Calculated properties

1. KTaO3 (Pm-3m), As substituting for Ta, 12.5% As: TASK median photon energy hν for optical transitions 8.397 eV
2. Cd3 Hg3 Mg4 S2 Se8 (Pm): HSE06 median photon energy hν for optical transitions 6.030 eV
3. Cd1 Hg1 Se5 Zn3 (Cm): HSE06 median photon energy hν for optical transitions 5.932 eV
4. Ca1 Li1 Sb1 (Pnma): PBEsol median photon energy hν for optical transitions 3.058 eV
5. Ag2 Hg1 S4 Si1 (Pmn2<sub>1</sub>): r²SCAN+rVV10 median photon energy hν for optical transitions 5.560 eV
6. Ba1 Bi1 Cu1 S3 (Cmcm): r²SCAN median photon energy hν for optical transitions 4.690 eV
7. Mg8 S1 Se5 Sn2 Te4 (Pm): HSE06 median photon energy hν for optical transitions 4.456 eV
8. InTaO<sub>4</sub> (indium tantalate) (I4<sub>1</sub>md): SCAN median photon energy hν for optical transitions 7.434 eV
9. Cu6 Li2 Te8 Ti1 Zr1 (F-43m): PBEsol0 median photon energy hν for optical transitions 5.646 eV
10. Al4 As1 Cd1 Sb3 Se1 (Pm): B1WC median photon energy hν for optical transitions 4.555 eV
11. Ag1 H4 N1 S4 W1 (I-4), As atom occupying a N lattice site, 1 in 4: r²SCAN+D3(BJ) median photon energy hν for optical transitions 5.118 eV
12. BeS (P42/mnm): HSE06 median photon energy hν for optical transitions 8.691 eV